Calculations on PdSnGe in F-43m with r2SCAN meta-GGA yield a states at the Fermi level per eV per atom of its element (Pd 4d) of 0.21, a states at the Fermi level per eV per atom of its element (Sn 5s) of 0.11, a states at the Fermi level per eV per atom of its element (Sn 5p) of 0.27, a states at the Fermi level per eV per atom of its element (Ge 4s) of 0.082 and a states at the Fermi level per eV per atom of its element (Ge 4p) of 0.31. With r2SCAN meta-GGA, we obtain for Rh4InSb3 in Pm an elastic constant (C46) of -1.3 GPa. With r2SCAN+rVV10, we obtain for RbCaPuCl6 in P-31c an energy of formation of -2.54 eV per atom. With r2SCAN meta-GGA, we obtain for Sr12Au6In in Im-3 a states at the Fermi level of 0.81 per eV per atom. With r2SCAN meta-GGA, we obtain for Nb2Ga3 in Fdd2 an electrons per atom (filled shells, Nb 4d) of 4.4, a band centre from the Fermi level (filled shells, Nb 4d) of -2.54 eV, an electrons per atom (filled shells, Ga 4s) of 0.9, a band centre from the Fermi level (filled shells, Ga 4s) of -7.54 eV, an electrons per atom (filled shells, Ga 4p) of 2.1 and a band centre from the Fermi level (filled shells, Ga 4p) of -4.13 eV. With r2SCAN+rVV10, we obtain for CrZr3S8 in R-3m a volume of 22.0 Å³ per atom. With r2SCAN meta-GGA, we obtain for MnNi6Al in P4/mmm a colour CIELAB (L*) of 84, a colour CIELAB (a*) of -1, a colour CIELAB (b*) of 1 and a colour CIELAB (C*) of 1. With r2SCAN meta-GGA, we obtain for Y2VGa6 in P-3m1 a log moment slope with log volume of 0.92 and a hydrostatic bulk modulus of 86.2 GPa. Calculations on AlCrSbO6 in P42nm with r2SCAN+U yield an elastic constant (C11) of 319 GPa, an elastic constant (C12) of 193 GPa, an elastic constant (C13) of 156 GPa, an elastic constant (C33) of 483 GPa, an elastic constant (C44) of 86.8 GPa and an elastic constant (C66) of 235 GPa. Calculations on Zr3GeAs2 in Immm with r2SCAN meta-GGA yield a permittivity at 633 nm (ε1) of 8.2 and a permittivity at 633 nm (ε2) of 13. Calculations on Ti9ZnIn2 in P4/mmm with r2SCAN meta-GGA yield a permittivity at 633 nm (ε1) of -4.5 and a permittivity at 633 nm (ε2) of 24. With r2SCAN meta-GGA, we obtain for K4AmNb5O15 in C2/m a states at the Fermi level of 0.18 per eV per atom. With r2SCAN meta-GGA, we obtain for AgRhF7 in Pnma an energy above hull of 0.0 meV/atom, a cohesive energy of 3.10 eV/atom and a density of 4.15 g/cm³. Calculations on AgOF in P-1 with HSE06 hybrid DFT yield a computed band gap of 1.78 eV. In experiments on YPO4 (xenotime, I41/amd), the refractive index is 1.721 (at 589 nm, in the basal plane, natural mineral). Calculations on monazite-type yttrium phosphate with r2SCAN shifted to the HSE06 gap yield a refractive index at 589 nm (along b) of 1.77, a refractive index at 589 nm (perpendicular to the ab plane) of 1.78 and a refractive index at 589 nm (along a) of 1.81. With r2SCAN meta-GGA, we obtain for Ba2Pd2Cu15 in R-3m a states at the Fermi level per eV per atom of its element (Ba 5d) of 0.44, a states at the Fermi level per eV per atom of its element (Pd 4d) of 0.20 and a states at the Fermi level per eV per atom of its element (Cu 3d) of 0.082.